[r2SCAN meta-GGA] InN₃Sr₃ in P6₃/m, hexagonal: effective mass of electrons in the (001) plane = 0.20 m₀, m_e* along c = 0.33 m₀
[r2SCAN meta-GGA] V6PdSi in Pm-3: saturation magnetization = 0.27 T, spin polarisation P(E_F) = 34 %
[r2SCAN meta-GGA] NiS in P42/mnm: reflectivity for light of wavelength 450 nm = 58 %, reflectivity for light of wavelength 550 nm = 68 %, reflectivity for light of wavelength 633 nm = 70 %, reflectivity for light of wavelength 650 nm = 70 %
[HSE06 hybrid DFT] Cu2MnTe4 in Imma: calculated VBM–CBM gap = 0.0 eV
[r2SCAN+rVV10 shifted to the HSE06 gap] Cl₆InLiNp in P3̄1c, trigonal: RI (long-wavelength limit) = 1.92, electronic contribution to the dielectric constant = 3.70, index of refraction at 589 nm = 2.19, birefringence Δn at long wavelengths = 0.024, double refraction for 589 nm light = 0.085, direct absorption edge (α = 1 μm⁻¹) = 2.20 eV
[r2SCAN meta-GGA] B₃O₅Rb in P2₁2₁2₁, orthorhombic: average QTAIM charge of Rb = 0.90 e, average QTAIM charge of B = 2.43 e, average QTAIM charge of O = -1.64 e
[r2SCAN+rVV10] Br₃SbYb₃ in Pm3̄m, cubic: Yb 5d PDOS at E_F (states/eV/Yb atom) = 0.014, Yb 4f PDOS at E_F (states/eV/Yb atom) = 0.19, Sb 5s PDOS at E_F (states/eV/Sb atom) = 0.00, Sb 5p PDOS at E_F (states/eV/Sb atom) = 0.012, Br 4p PDOS at E_F (states/eV/Br atom) = 0.002
[r2SCAN meta-GGA] Sr3CaPu2N6 in C2/m: effective DOS N_v (T = 300 K) = 1.5e+19 cm^-3, valence-band separation E_v1 − E_v2 within the VBM spin channel = 0.33 eV, separation of the valence-band edges of the two spin channels = 0.49 eV
[r2SCAN+rVV10] Tl2OsCl6 in I4/mmm: formation energy per atom = -1.0 eV per atom
[r2SCAN meta-GGA] HfN₄Ta₂ in Cmcm, orthorhombic: reflectivity for light of wavelength 450 nm = 22 %, reflectivity for light of wavelength 550 nm = 31 %, reflectivity for light of wavelength 633 nm = 39 %, reflectivity for light of wavelength 650 nm = 40 %
[r2SCAN meta-GGA] AlCuLiLu in F4̄3m, cubic: real dielectric function ε_1(633 nm) = 4.7, ε″(633 nm) = 18
[r2SCAN meta-GGA] In₅Sn₆ in C2/m, monoclinic: plasma frequency = 5.36 eV, rms Fermi velocity ⟨v_F²⟩^(1/2) = 8.59 ×10⁵ m/s, product of resistivity and mean free path = 15.7 ×10⁻¹⁶ Ω m², minimum plasma frequency = 5.19 eV, plasma frequency along the direction where it is highest = 5.48 eV, electrical resistivity times electron mean free path (ρ·λ) for transport along the best axis = 15.2 ×10⁻¹⁶ Ω m²
[HSE06 hybrid DFT] monoclinic NiO₃Tm (remark: 4f moments left out): magnitude of the largest Ni magnetic moment within atomic spheres = 1.57 μB
[r2SCAN meta-GGA] Au₃Mg₆Rh in P2₁/m, monoclinic: Rh 4d PDOS per atom integrated over occupied states = 9.0, centre of gravity of the occupied Rh 4d states with respect to the Fermi energy = -2.03 eV, Au 5d PDOS per atom integrated over occupied states = 9.8, centre of gravity of the occupied Au 5d states with respect to the Fermi energy = -5.12 eV
[r2SCAN+rVV10] Cu₂KSe₄Ta in Ama2, orthorhombic: formation energy per atom = -0.8 eV per atom
[r2SCAN meta-GGA] Au₅Mg in C2/m, monoclinic: elastic constant C44 = 32.8 GPa, elastic constant C55 = 21.0 GPa, elastic constant C66 = 38.0 GPa, elastic constant C15 = 1.7 GPa, elastic constant C25 = -4.5 GPa, elastic constant C35 = -3.7 GPa
[r2SCAN+rVV10] La₄NaSe₅ in I4/m, tetragonal: dip position in the reflection spectrum = 660 nm, reflectance at the dip = 10 %
[HSE06 hybrid DFT] Pd14InBi in P4/mmm: calculated VBM–CBM gap = 0.0 eV
[r2SCAN meta-GGA] CoHf₄S₈ in C2/m, monoclinic: mean atomic volume = 20 Å3/atom
[r2SCAN meta-GGA] LaScNi2Si2 in P-3m1: bulk resistivity times mean free path along the axis where the product is largest = 19.0 ×10⁻¹⁶ Ω m²
[r2SCAN meta-GGA] MnS₄Zn₃ in Pmn2₁, orthorhombic: average QTAIM charge of Zn = 0.97 e, average QTAIM charge of Mn = 1.23 e, average QTAIM charge of S = -1.04 e
[r2SCAN + spin-orbit coupling] C₁₄H₁₂N₂NiO₂ in P2₁/c, monoclinic: hole-band spin splitting = 0.00 meV, k-linear spin-splitting coefficient of the valence band = 0.00 eV Å, conduction-electron spin splitting = 0.00 meV, conduction-band spin-splitting constant α = 0.00 eV Å
[r2SCAN meta-GGA] Ni₄Y₃ in Immm, orthorhombic: shear modulus G = 30.2 GPa, Young's modulus E = 81.5 GPa, ν = 0.35, density = 6.33 g/cm³, bulk modulus (K) = 90.6 GPa, universal elastic anisotropy (A_U) = 0.20
[r2SCAN+rVV10] Cl₆HfOS in P2₁/c, monoclinic: unsigned quadrupole coupling constant (QCC) of O = 8.03 MHz, highest O NQR frequency = 2.40 MHz, S-site V_zz = -18.2 ×10²¹ V/m², quadrupole asymmetry parameter for sulfur = 0.03, unsigned quadrupole coupling constant (QCC) of S = 30.5 MHz, highest S NQR frequency = 15.2 MHz
[r2SCAN meta-GGA] Ca₃Zn in Pnma, orthorhombic: mean atomic volume = 34 Å3/atom
[r2SCAN meta-GGA] CCsF₃O in P2₁/c, monoclinic: ⟨V_Bader⟩(Cs) = 36.5 Å^3, ⟨V_Bader⟩(C) = 2.2 Å^3, ⟨V_Bader⟩(O) = 18.1 Å^3, ⟨V_Bader⟩(F) = 16.3 Å^3
[r2SCAN meta-GGA] IrMg₄Pd₃ in P4/mmm, tetragonal: elastic constant C11 = 206 GPa, elastic constant C12 = 51.8 GPa, elastic constant C13 = 92.0 GPa, elastic constant C33 = 169 GPa, elastic constant C44 = 71.5 GPa, elastic constant C66 = 27.0 GPa
[r2SCAN+rVV10] Sb₃Sr in C2/m, monoclinic: shear modulus G = 20.1 GPa, Young's modulus E = 50.3 GPa, ν = 0.25, density = 5.84 g/cm³, bulk modulus (K) = 33.2 GPa, universal elastic anisotropy (A_U) = 1.1
[r2SCAN meta-GGA] AgHf₂Mg in P4mm, tetragonal: shear modulus G = 52.1 GPa, Young's modulus E = 130 GPa, ν = 0.25, density = 9.85 g/cm³, bulk modulus (K) = 86.9 GPa, universal elastic anisotropy (A_U) = 0.95
[r2SCAN meta-GGA] MnPd3In2 in Cmmm: Mn-site V_zz = -0.65 ×10²¹ V/m², quadrupole asymmetry parameter for manganese = 0.40, unsigned quadrupole coupling constant (QCC) of Mn = 5.18 MHz, highest Mn NQR frequency = 1.51 MHz
[r2SCAN+U] CdMn2(P2O7)2 in P-1: Neel temperature = 12 K, mean-field estimate of the ordering temperature = 16 K, Curie–Weiss θ = 3.1 K, width of the magnon spectrum = 3.0 meV, maximum magnon velocity = 0.77 km/s, magnon velocity (minimum) = 0.41 km/s
[r2SCAN+rVV10] Cs5HBr4 in I4/mmm: calculated minimum vertical gap between the valence and conduction bands = 3.32 eV